Computed values

Formula & Symmetry & Theory & Mean on site force constant (Co) [N/m] & Mean on site force constant (H) [N/m] & Mean on site force constant (C) [N/m] & Mean on site force constant (O) [N/m] \\
\hline
triclinic C$_{10}$H$_{16}$CoO$_{10}$ & P$\bar{1}$, No. 2 & r2SCAN+U+rVV10 & 206 & 243 & 810 & 494 \\